Calculated properties

r2SCAN+rVV10 predicts that neutral S_Pt (site 2 of 2) in HfSn2Pt2S10 (space group P3m1, no. 156) (45-atom cell, μi = μi(pure element)) has a formation energy E_f of 2.88 eV. optPBE-vdW predicts that neutral Mg_i in MgIn7 (space group Fm-3m, no. 225) (32-atom supercell, Mg-rich conditions) (remark: doubtful: it includes the strain energy of another functional's geometry) has a formation energy E_f of 1.09 eV. HSE06 gives neutral Pt_Ge (next to 2 Pt and 4 W) in WPt2Ge3 (space group Pmc21, no. 26) (24-atom cell, μi = μi(pure element)) (remark: doubtful: it includes the strain energy of another functional's geometry) a formation energy E_f of 1.68 eV. PBEsol predicts that neutral Ir_Ti in TiTaIr2Co4 (space group Pmm2, no. 25) (32-atom cell, μi = μi(pure element)) has a formation energy E_f of 2.64 eV.